DFT results

Ba24Cr7WO48 (No. 8) by HSE06 hybrid DFT -> calculated energy gap including spin-orbit interaction 1.87 eV
Hg16Be16OTe31 (No. 5) by HSEsol -> calculated energy gap including spin-orbit interaction 1.52 eV, crystallographic density Dx 7.04 g/cm³, energy relative to the most stable decomposition products 63 meV per atom
Ga8SbP7 (No. 216) by HSE06 hybrid DFT -> calculated energy gap including spin-orbit interaction 1.44 eV
HfSe15O32 (Cm) by HSE06+D3 -> calculated energy gap including spin-orbit interaction 4.76 eV, crystallographic density Dx 4.56 g/cm³, energy relative to the most stable decomposition products 52 meV per atom
Sr8Bi11PO38 (No. 3) by r2SCANh -> calculated energy gap including spin-orbit interaction 1.47 eV, crystallographic density Dx 6.87 g/cm³, energy relative to the most stable decomposition products 131 meV per atom
BePt7(SO4)8 (No. 2) by HSE06 hybrid DFT -> calculated energy gap including spin-orbit interaction 3.71 eV, crystallographic density Dx 5.02 g/cm³, energy relative to the most stable decomposition products 54 meV per atom
NaBa4Sb3O12 (No. 229) by HSE06 hybrid DFT -> calculated energy gap including spin-orbit interaction 3.58 eV
Ga24TiSi5O48 (No. 10) by r2SCANh -> calculated energy gap including spin-orbit interaction 3.91 eV, crystallographic density Dx 5.35 g/cm³, energy relative to the most stable decomposition products 58 meV per atom
Cd7Zn8SnTe12Se4 (No. 1) by HSEsol -> calculated energy gap including spin-orbit interaction 0.90 eV, crystallographic density Dx 5.75 g/cm³, energy relative to the most stable decomposition products 57 meV per atom
ScIn8Ga16Al7O48 (No. 5) by r2SCANh -> calculated energy gap including spin-orbit interaction 3.71 eV, crystallographic density Dx 5.70 g/cm³, energy relative to the most stable decomposition products 41 meV per atom
Ba15CaTe8O40 (No. 1) by r2SCANh -> calculated energy gap including spin-orbit interaction 4.28 eV, crystallographic density Dx 6.25 g/cm³, energy relative to the most stable decomposition products 60 meV per atom
TaSb7F40 (No. 2) by HSE06 hybrid DFT -> calculated energy gap including spin-orbit interaction 5.94 eV
Ag7CuB24O40 (No. 1) by r2SCANh -> calculated energy gap including spin-orbit interaction 2.29 eV, crystallographic density Dx 4.31 g/cm³, energy relative to the most stable decomposition products 18 meV per atom
Ba16Zr12Ti3SiO48 (No. 107) by r2SCANh -> calculated energy gap including spin-orbit interaction 3.90 eV, crystallographic density Dx 6.23 g/cm³, energy relative to the most stable decomposition products 37 meV per atom
Tl8MgSn7P8S32 (No. 1) by HSEsol -> calculated energy gap including spin-orbit interaction 2.12 eV, crystallographic density Dx 4.58 g/cm³, energy relative to the most stable decomposition products 9 meV per atom
MgCd7O8 (No. 156) by HSE06 hybrid DFT -> calculated energy gap including spin-orbit interaction 1.43 eV, crystallographic density Dx 6.22 g/cm³, energy relative to the most stable decomposition products 33 meV per atom
Ca15HgAl24O52 (No. 160) by HSE06 hybrid DFT -> calculated energy gap including spin-orbit interaction 4.81 eV
Mg16Sn8Ge8SbP31 (No. 1) by r2SCANh -> calculated energy gap including spin-orbit interaction 2.21 eV, crystallographic density Dx 3.30 g/cm³, energy relative to the most stable decomposition products 15 meV per atom
Pb15Tm8CdSb8O48 (No. 1) by r2SCANh (remark: 4f levels left out) -> calculated energy gap including spin-orbit interaction 3.76 eV
La16GeSi23O72 (No. 8) by HSE06 hybrid DFT -> calculated energy gap including spin-orbit interaction 6.08 eV
YSc7In24S48 (No. 146) by r2SCANh -> calculated energy gap including spin-orbit interaction 2.45 eV, crystallographic density Dx 4.43 g/cm³, energy relative to the most stable decomposition products 43 meV per atom
B32AsN31 (No. 44) by HSE06+D3 -> calculated energy gap including spin-orbit interaction 4.10 eV, crystallographic density Dx 2.45 g/cm³, energy relative to the most stable decomposition products 124 meV per atom
Mg8Al8O7N8Se (No. 1) by HSE06 hybrid DFT -> calculated energy gap including spin-orbit interaction 4.07 eV, crystallographic density Dx 3.19 g/cm³, energy relative to the most stable decomposition products 139 meV per atom
MgBe15Si16As16P16 (No. 1) by r2SCANh -> calculated energy gap including spin-orbit interaction 1.76 eV, crystallographic density Dx 3.33 g/cm³, energy relative to the most stable decomposition products 16 meV per atom
SrCa15Ge16N32 (No. 82) by r2SCANh -> calculated energy gap including spin-orbit interaction 4.07 eV, crystallographic density Dx 4.54 g/cm³, energy relative to the most stable decomposition products 11 meV per atom
LuBi23Ge2O40 (No. 1) by r2SCANh -> calculated energy gap including spin-orbit interaction 3.35 eV, crystallographic density Dx 9.13 g/cm³, energy relative to the most stable decomposition products 12 meV per atom
Zn14AuGaTi16O48 (No. 146) by HSEsol -> calculated energy gap including spin-orbit interaction 3.06 eV, crystallographic density Dx 5.62 g/cm³, energy relative to the most stable decomposition products 74 meV per atom
Al32C16TeSe7S8 (No. 82) by r2SCANh -> calculated energy gap including spin-orbit interaction 2.24 eV, crystallographic density Dx 3.25 g/cm³, energy relative to the most stable decomposition products 22 meV per atom